Calculations on an isolated pair of neutral Sr and La atoms (lowest electronic state found, relative to the separate atoms) with scalar-relativistic Hartree-Fock (remark: not checked against measurements) yield an interaction energy ΔE_int at 0.8 Å of 631.0 eV, an interaction energy ΔE_int at 0.9 Å of 410.7 eV, an interaction energy ΔE_int at 1 Å of 279.1 eV, an interaction energy ΔE_int at 1.1 Å of 194.4 eV, an interaction energy ΔE_int at 1.2 Å of 137.2 eV and an interaction energy ΔE_int at 1.3 Å of 96.57 eV.

Calculations on the Ne–Ge pair (neutral atoms, isolated) (lowest-lying state found, measured from the free-atom dissociation limit) with scalar-relativistic MP2 (remark: not checked against measurements) yield an interaction energy ΔE_int at 1.1 Å of 30.05 eV, an interaction energy ΔE_int at 1.2 Å of 18.69 eV, an interaction energy ΔE_int at 1.3 Å of 11.90 eV, an interaction energy ΔE_int at 1.4 Å of 7.752 eV, an interaction energy ΔE_int at 1.5 Å of 5.158 eV and an interaction energy ΔE_int at 1.6 Å of 3.492 eV.

With scalar-relativistic r²SCAN, we obtain for the Cr–Rb pair (neutral atoms, isolated) (lowest-lying state found, measured from the free-atom dissociation limit) (remark: not checked against measurements) an interaction energy ΔE_int at 2 Å of 2.679 eV, an interaction energy ΔE_int at 2.2 Å of 1.303 eV, an interaction energy ΔE_int at 2.4 Å of 0.530 eV, an interaction energy ΔE_int at 2.6 Å of 0.065 eV and an interaction energy ΔE_int at 2.8 Å of -0.218 eV.

Calculations on an isolated pair of neutral Se and Pt atoms (lowest electronic state found, relative to the separate atoms) with scalar-relativistic ωB97M-V (remark: not checked against measurements; lacks spin-orbit coupling, which matters here) yield an interaction energy ΔE_int at 1.1 Å of 130.8 eV, an interaction energy ΔE_int at 1.2 Å of 80.16 eV, an interaction energy ΔE_int at 1.3 Å of 48.58 eV, an interaction energy ΔE_int at 1.4 Å of 28.65 eV, an interaction energy ΔE_int at 1.5 Å of 15.97 eV and an interaction energy ΔE_int at 1.6 Å of 7.903 eV.